r2SCAN+rVV10 predicts that BaLaCuS3 (Pnma, No. 62) has an electron DOS mass m_de of 0.73 mₑ, a N_c at 300 K of 1.6e+19 per cm³, an energy of the next conduction band above the lowest one of 0.33 eV, a m_h of 1.6 mₑ, an effective hole mass for density of states calculations of 1.6 mₑ and an effective density of states for holes at T = 300 K of 5e+19 per cm³.
r2SCAN gives brannerite-type PuTi2O6 an electron DOS mass m_de of 9.7 mₑ, a N_c at 300 K of 7.6e+20 per cm³, an energy distance to the next-lowest conduction band with the same spin orientation of 0.05 eV, a ΔE from CBM to opposite-spin CBM of 0.84 eV, a m_h of 1.9 mₑ and an effective hole mass for density of states calculations of 2.2 mₑ.
r2SCAN+rVV10 gives C2H6Cd (P2_1/c, No. 14) an electron DOS mass m_de of 2.1 mₑ, a N_c at 300 K of 7.4e+19 per cm³, an energy of the next conduction band above the lowest one of 0.17 eV, a m_h of 1.7 mₑ, an effective hole mass for density of states calculations of 6.0 mₑ and an effective density of states for holes at T = 300 K of 3.7e+20 per cm³.
r2SCAN+U gives BaZnMnF7 (P2_1/c, No. 14) an electron DOS mass m_de of 9.3 mₑ, a N_c at 300 K of 7.1e+20 per cm³, an energy distance to the next-lowest conduction band with the same spin orientation of 0.00 eV, a ΔE from CBM to opposite-spin CBM of 2.17 eV, a m_h of 6.4 mₑ and an effective hole mass for density of states calculations of 5.9 mₑ.
r2SCAN predicts that RbIF8 (P4/nmm, No. 129) has an electron DOS mass m_de of 1.2 mₑ, a N_c at 300 K of 3.2e+19 per cm³, an energy of the next conduction band above the lowest one of 0.59 eV, an effective hole mass for density of states calculations of 29 mₑ, an effective density of states for holes at T = 300 K of 3.9e+21 per cm³ and an energy separation between the two highest valence bands of 0.00 eV.
r2SCAN gives Rb3CeF7 (Cm, No. 8) an electron DOS mass m_de of 46 mₑ, a N_c at 300 K of 7.9e+21 per cm³, an energy of the next conduction band above the lowest one of 0.11 eV, a m_h of 26 mₑ, an effective hole mass for density of states calculations of 21 mₑ and an effective density of states for holes at T = 300 K of 2.4e+21 per cm³.
r2SCAN gives NiSi64 (P-43m, No. 215) an electron DOS mass m_de of 0.34 mₑ, a N_c at 300 K of 4.9e+18 per cm³, an energy of the next conduction band above the lowest one of 0.24 eV, a m_h of 0.43 mₑ, an effective hole mass for density of states calculations of 2.0 mₑ and an effective density of states for holes at T = 300 K of 7.3e+19 per cm³.
r2SCAN+rVV10 predicts that Rb4PoSe (P4/mmm) has an electron DOS mass m_de of 0.30 mₑ, a N_c at 300 K of 4.1e+18 per cm³, an energy of the next conduction band above the lowest one of 1.03 eV, a m_h of 6.0 mₑ, an effective hole mass for density of states calculations of 15 mₑ and an effective density of states for holes at T = 300 K of 1.4e+21 per cm³.